Calculated properties

| Formula | Space group | System | Theory | Remark | Electronic density of states at the Fermi energy, N(E_F) [states/(eV atom)] |
|---|---|---|---|---|---|
| hexagonal NbSi2 | P6222 | isolated 0.78 nm thick (10-11) slab, 20 atomic layers, both faces Si-terminated and cut 0.67 Å above the next Si layer | r2SCAN | partly reconstructed from the ideal cut | 0.255 |